First-principles data

- Sc2RhPd (space group P4/mmm), (110) surface, 11.3 Å film: DFT-PBEsol work function 3.92 eV
- rhombohedral Al2Au3 (0001) surface (space group R-3m), 10.3 Å thick: r²SCAN+D4 work function 4.39 eV
- tetragonal Cu2PdSc2 (space group I4/mmm): v2-sregTM calculated band gap E_g 0.00 eV
- tetragonal Au3Nb2 (110) surface (space group I4/mmm), 8.1 Å thick: DFT-PBEsol calculated band gap E_g 0.00 eV
- cubic CmCd3O4 (space group Pm-3m): DFT-HSE06 (remark: doubtful) DOS near E_F (about ±0.4 eV) 0.089 states/eV per atom, spin polarization around the Fermi energy -0.71 %
- tetragonal BCo5Si2 (101) surface (space group I4/mcm), 3.8 Å thick: DFT-PBEsol surface energy 2.36 J/m²
- monoclinic PPt3Sr (space group C2/m), aluminum incorporated on the platinum sublattice (Al_Pt) (12-fold site), 1 in every 18 substituted: DFT-HSE06 DOS near E_F (about ±0.4 eV) 0.289 states/eV per atom
- perovskite calcium ruthenium trioxide (001) surface, 5.3 Å thick: DFT-PBEsol total magnetic moment per atom 0.31 μB/atom
- cubic ReSeTe (110) surface (space group F-43m), 9.0 Å thick: DFT-r2SCAN nearest-neighbor distance averaged over all atoms 2.502 Å, z_max − z_min of the slab's atomic positions 7.821 Å, minimum nearest-neighbour distance 2.339 Å
- trigonal Au2CoCu3Sn6 (space group P3m1), neutral gold vacancy defect (Vac_Au) (next to 1 Co, 1 Cu and 6 Sn), 36-atom host supercell: DFT-r2SCAN DOS near E_F (about ±0.4 eV) 0.431 states/eV per atom
- Ag2SnS2Se (space group Cmc21), (100) surface, 12.2 Å film: r²SCAN+D3(BJ) calculated smallest valence-to-conduction band gap at the same k-point 1.208 eV
- rhombohedral Al3As2InSb2 (space group R3m), neutral antimony antisite on the indium site (Sb_In), 32-atom host supercell: DD-r²SCANH total spin moment m_s of the cell 0.002 μB, max. atomic spin moment m_s 0.002 μB
- trigonal As2K3Na2Rb (space group P3m1), neutral hydrogen interstitial (H_i), 32-atom supercell, referenced to the pure elements: PET-OMat-S (machine-learned potential) defect formation enthalpy ΔH_f 0.19 eV
- monoclinic Li2Na2NpO5 (010) surface (space group Cm), 6.7 Å thick: DFT-r2SCAN CBM depth below vacuum 2.44 eV
- orthorhombic As2GaIn (space group Pmm2), bismuth incorporated on the arsenic sublattice (Bi_As) (next to 3 Ga and 1 In), 1 in every 12 substituted: SevenNet-l3i5 (machine-learned potential) substitution energy E_sub 0.89 eV
- orthorhombic InIrO8Sc2 (space group Cmmm), neutral oxygen vacancy defect (Vac_O) (next to 1 Ir), 24-atom supercell, referenced to the pure elements: DFT-PBEsol defect formation enthalpy ΔH_f 2.05 eV
- rhombohedral F6MgPb (space group R-3): DFT-HSE06 calculated smallest valence-to-conduction band gap at the same k-point 5.590 eV
- orthorhombic Au2KRbS2 (space group Amm2), phosphorus incorporated on the sulfur sublattice (P_S) (6-fold site), 1 in every 8 substituted: DFT (LDA) (remark: doubtful: it includes the strain energy of another functional's geometry) substitution energy E_sub 1.80 eV
- monoclinic Cd2HgMg2SSe4 (space group Pm): DFT-PBEsol energy at which optical absorption first reaches 10 per micrometre 2.323 eV, optical reflectance for 589 nm light 23.38 %, RI at 589 nm 2.802, extinction coefficient k at 589 nm 0.416, RI at 193 nm 2.081, extinction coefficient k at 193 nm 1.603
- monoclinic Te4VZr2 (110) surface (space group C2/m), 11.2 Å thick: DFT-r2SCAN work function 4.52 eV
- Ta2NbW3Mo6 (space group Immm): r²SCAN+SOC DOS near E_F (about ±0.4 eV) 0.452 states/eV per atom
- rhombohedral Au6GaZn8 (0001) surface (space group R-3), 10.7 Å thick: DFT-PBEsol work function 4.37 eV
- orthorhombic In2Pd3Sb (110) surface (space group Cmcm), 12.2 Å thick: DFT (LDA) DOS near E_F (about ±0.2 eV) 0.487 states/eV per atom
- MgCo6P4 (space group P-6m2), Te substituting for P (9-fold site), 1 in 12: DFT-r2SCAN DOS near E_F (about ±0.4 eV) 0.587 states/eV per atom
- monoclinic CsNaS2Zn (space group C2/c): DFT (LDA) harmonic average of the effective mass of holes over crystal directions 0.752 m_0
- cubic double perovskite strontium aluminum niobate, yttrium incorporated on the niobium sublattice (Y_Nb), 1 in every 4 substituted: r²SCAN+D3(BJ)-ATM (remark: doubtful: the moment doesn't fit the electron count, so bands are partly filled on this k-mesh) total spin moment m_s of the cell 1.342 μB, max. atomic spin moment m_s 0.109 μB
- trigonal Bi2Cl2STe (space group P3m1), bromine incorporated on the chlorine sublattice (Br_Cl) (site 1 of 2), 1 in every 8 substituted: rVV10 substitution energy E_sub 0.23 eV
- cubic GaTi3 (111) surface (space group Pm-3m), 11.5 Å thick: WC (remark: doubtful: it includes the strain energy of another functional's geometry) surface energy 2.14 J/m²
- cubic Al8Au15Hf8Pt (space group F-43m): DFT-HSE06 (remark: doubtful) DOS near E_F (about ±0.4 eV) 0.207 states/eV per atom
- tetragonal AlCoNiRh (space group I-4m2): DFT-PBEsol DOS near E_F (about ±0.4 eV) 1.118 states/eV per atom, spin polarization around the Fermi energy -39.97 %, max. atomic spin moment m_s 1.268 μB
- tetragonal BiLaPd6 (space group P4/mmm): DFT-HSE06 DOS near E_F (about ±0.4 eV) 0.289 states/eV per atom
- Ti2GeO6 (space group C222): MACE-MPA-0 (machine-learned potential) V/N 19.2 Å3/atom